Simulation summary

PW91 predicts that SrCd2P2 (0001) [P-3m1, trigonal] (t_film = 14.6 Å) (remark: doubtful: it includes the strain energy of another functional's geometry) has a surface energy of 0.54 J m⁻².
PBE predicts that Ni3In2Bi2 (001) [C2/m, monoclinic] (t_film = 10.4 Å) has a surface energy of 0.68 J m⁻².
MACE-MPA-0 (machine-learned potential) gives ZrRuN2 (11-20) [R-3m, rhombohedral] (t_film = 6.6 Å) a surface energy of 1.46 J m⁻².
LDA gives CuPt-ordered In0.5Ga0.5As (11-20) [R3m, rhombohedral] (t_film = 10.6 Å) a surface energy of 0.66 J m⁻².
PBE gives ordered Nb0.5Ta0.5C (110) [P4/mmm, tetragonal] (t_film = 11.2 Å) a surface energy of 1.53 J m⁻².
PBEsol gives the (001) surface of Ti2NbN3 [I4/mmm] (19.4 Å film) (remark: doubtful: it includes the strain energy of another functional's geometry) a surface energy of 1.69 J m⁻².
PBE gives YPb3 (111) [Pm-3m, cubic] (t_film = 8.5 Å) a surface energy of 0.37 J m⁻².
MACE-MPA-0 (machine-learned potential) predicts that Sc2AlN3 (001) [Immm, orthorhombic] (t_film = 4.6 Å) has a surface energy of 2.76 J m⁻².
PBEsol gives ordered Hf0.5Ti0.5S2 (010) [Pc, monoclinic] (t_film = 11.9 Å) (remark: doubtful: it includes the strain energy of another functional's geometry) a surface energy of 0.54 J m⁻².
PBE gives LaY (11-20) [R3m, rhombohedral] (t_film = 7.4 Å) a surface energy of 0.90 J m⁻².
PBE predicts that the (010) surface of Sc2InAlN4 [C2/m] (4.8 Å film) has a surface energy of 2.22 J m⁻².
PET-MAD-S 1.6 (machine-learned potential) gives WGeSi (110) [I4mm, tetragonal] (t_film = 7.0 Å) a surface energy of 1.82 J m⁻².
MACE-MPA-0 (machine-learned potential) gives In3NPAs (11-20) [P3m1, trigonal] (t_film = 8.1 Å) a surface energy of 0.34 J m⁻².
revPBE predicts that bcc niobium (001) (t_film = 11.6 Å) (remark: doubtful: it includes the strain energy of another functional's geometry) has a surface energy of 2.26 J m⁻². Experimentally, Nb (Im-3m) has a mean surface energy of 2.1 J/m² (high temperature, printed temperature unit doubtful).
PBEsol predicts that HfTiN (100) [Pmn2_1, orthorhombic] (t_film = 7.8 Å) has a surface energy of 2.72 J m⁻².
PBEsol predicts that RhPb2 (101) [I4/mcm, tetragonal] (t_film = 6.6 Å) has a surface energy of 0.73 J m⁻².
PBEsol predicts that rock salt magnesium sulfide (001) (t_film = 7.8 Å) (remark: doubtful: it includes the strain energy of another functional's geometry) has a surface energy of 0.53 J m⁻².
PBE gives hafnium nitride (11-20) [P6_3mc, hexagonal] (t_film = 6.9 Å) (remark: doubtful: it includes the strain energy of another functional's geometry) a surface energy of 1.15 J m⁻².
WC predicts that titanium monosulfide (11-20) [P-6m2, hexagonal] (t_film = 11.3 Å) (remark: doubtful: it includes the strain energy of another functional's geometry) has a surface energy of 1.98 J m⁻².
PBE predicts that magnesium metagermanate (001) [C2/m, monoclinic] (t_film = 11.9 Å) has a surface energy of 0.86 J m⁻².
PET-OMat-S (machine-learned potential) predicts that ordered W0.5Mo0.5N (11-20) [P3m1, trigonal] (t_film = 4.3 Å) has a surface energy of 1.33 J m⁻².
PBEsol gives Fe2Co (010) [Fmmm, orthorhombic] (t_film = 7.9 Å) a surface energy of 2.72 J m⁻².
PET-OMat-S (machine-learned potential) gives aluminum (10-11) [R-3m, rhombohedral] (t_film = 5.8 Å) a surface energy of 0.70 J m⁻². Experimentally, Al (Fm-3m) has a mean surface energy of 0.98 J/m² (crystal-vapor).
PBEsol gives the (0001) surface of ilmenite-type ZnTiO3 [R-3] (9.2 Å film) a surface energy of 0.62 J m⁻².
r2SCAN predicts that the (100) surface of VRh2Sn [I4/mmm] (4.0 Å film) (remark: doubtful: it includes the strain energy of another functional's geometry) has a surface energy of 1.83 J m⁻².
PET-OMat-S (machine-learned potential) predicts that HfSnSe4 (001) [I4_1/a, tetragonal] (t_film = 3.4 Å) has a surface energy of 0.33 J m⁻².
PBEsol predicts that Ba2TiNbS6 (10-10) [P-3m1, trigonal] (t_film = 17.5 Å) has a surface energy of 0.29 J m⁻².
PET-OMAD-S (machine-learned potential) gives wurtzite cadmium telluride (10-10) (t_film = 8.1 Å) a surface energy of 0.22 J m⁻².
PBEsol predicts that ordered Zr0.5Ti0.5Si0.5Ge0.5 (010) [P2_1/m, monoclinic] (t_film = 5.6 Å) has a surface energy of 1.84 J m⁻².
PBE gives Ga6P3Sb2As (100) [C2, monoclinic] (t_film = 18.4 Å) a surface energy of 0.49 J m⁻².
vdW-DF-C09 gives TaNbO5 (010) [Cm, monoclinic] (t_film = 7.7 Å) (remark: doubtful: it includes the strain energy of another functional's geometry) a surface energy of 0.90 J m⁻².
EAM (force field) predicts that rhenium (10-10) [P6_3/mmc, hexagonal] (t_film = 9.6 Å) has a surface energy of 2.38 J m⁻².